DFT results

r2SCAN+rVV10 gives monoclinic Ge3Se2TeY6 (C2/m) a colour CIELAB (L*) of 66, a colour CIELAB (a*) of 3, a colour CIELAB (b*) of 2 and a colour CIELAB (C*) of 4. DFT (r2SCAN) predicts that V6FeAl (Pm-3) has a colour CIELAB (L*) of 84, a colour CIELAB (a*) of 1, a colour CIELAB (b*) of 4 and a colour CIELAB (C*) of 4.